According to DD-PBE0 on HSE06 geometries, F on O's site next to W on Hf's site in HfZrO4 (Pc) (polar orthorhombic phase, Hf and Zr in alternate (001) planes, charge +1, spin 1, on the O site with 2 Hf and 1 Zr at a mean 2.11 Å, about C1 symmetry, nucleus: Zr with 7 O at 2.03 to 2.29 Å, 3.38 Å from the atom with the most spin) (remark: hardly checked against measurements for such a metal; the isotropic part lacks core polarization) has an axial ⁹¹Zr hyperfine coupling b (A∥ = a + 2b) of -0.42 MHz.
According to PBEsol on HSE06 geometries, a Ga_Al-Zr_Al pair in AlN (aluminum nitride) (charge 0, spin 1/2, about Cs symmetry, nucleus: Zr with 5 N at 2.06 to 2.72 Å, part of the defect and with the most spin) (remark: hardly checked against measurements for such a metal; the orbital term is left out, and may be large; the isotropic part lacks core polarization) has an axial ⁹¹Zr hyperfine coupling b (A∥ = a + 2b) of 16.9 MHz.
At the DD-PBE0 on HSE06 geometries level, Cl on O's site next to Ta on Zr's site in monoclinic ZrO2 (P21/c) (charge 0, spin 1, on the O site with 3 Zr at a mean 2.09 Å, about C1 symmetry, nucleus: Zr with 7 O at 2.05 to 2.28 Å, 3.19 Å from the atom with the most spin) (remark: hardly checked against measurements for such a metal; the isotropic part lacks core polarization) shows an axial ⁹¹Zr hyperfine coupling b (A∥ = a + 2b) of -1.06 MHz.
At the r2SCAN on HSE06 geometries level, a Zr_Si-Cuᵢ pair in quartz (silica) (P3₂21, no. 154) (charge +2, spin 1/2, about C1 symmetry, nucleus: Zr with 4 O at 1.88 to 2.06 Å, part of the defect, 3.0 Å from the atom with the most spin) (remark: hardly checked against measurements for such a metal; the isotropic part lacks core polarization; in a test radical the isotropic part was over 25% off the all-electron value) shows an axial ⁹¹Zr hyperfine coupling b (A∥ = a + 2b) of -0.60 MHz.
According to r2SCAN on HSE06 geometries, a Va_O-Va_O pair in zircon (ZrSiO₄) (charge -3, spin 1/2, about C1 symmetry, nucleus: Zr with 6 O at 2.20 to 2.68 Å and 1 Zr at 3.09 Å, with the most spin) (remark: hardly checked against measurements for such a metal; the orbital term is left out, and may be large; the isotropic part lacks core polarization; in a test radical the isotropic part was over 25% off the all-electron value) has an axial ⁹¹Zr hyperfine coupling b (A∥ = a + 2b) of 12.6 MHz.